DFT results

HSE06 with spin–orbit coupling run on CaBi2Se4 in R-3m finished: undoped Seebeck coefficient (300 K) = -383 μV/K, undoped Seebeck coefficient (600 K) = -234 μV/K, undoped Seebeck coefficient (900 K) = -176 μV/K
r²SCAN with spin–orbit coupling run on ZnInGaTe2Se2 in P1 finished: undoped Seebeck coefficient (best conducting, 900 K) = -352 μV/K, undoped Seebeck coefficient (second, 900 K) = -651 μV/K, undoped Seebeck coefficient (third, 900 K) = -600 μV/K